Within PBEsol on r²SCAN+rVV10 geometries, the TiN/Al₀.₆₇Sc₀.₃₃N/TiN stack in short circuit ((0001)-oriented wurtzite film, Ti-terminated (111) electrodes) (8 cation planes thick, ordered alloy with zigzag chains of the rarer cation, rock-salt TiN strained to fit the film, abrupt single-domain model, polarized from bottom to top, with one added N atom in the layer of cation plane 3 from the bottom, one per 55 Å², neutral cell) (remark: not checked against measurements; the electrode is strained by up to 5.6%) is found to have a formation energy of the added N (relative to N2 at 0 K, uncorrected) of 1.97 eV.
Within PBEsol with a finer k-mesh on r²SCAN+rVV10 geometries, a w-Al₀.₆₇Sc₀.₃₃N(0001) capacitor (Pt(111) electrodes, shorted, V = 0) (8 cation planes thick, ordered alloy with zigzag chains of the rarer cation, fcc Pt strained to fit the film, abrupt single-domain model, polarized from bottom to top, with one added N atom in the bottom electrode, one per 55 Å², neutral cell) (remark: not checked against measurements) is found to have a formation energy of the added N (relative to N2 at 0 K, uncorrected) of 0.92 eV.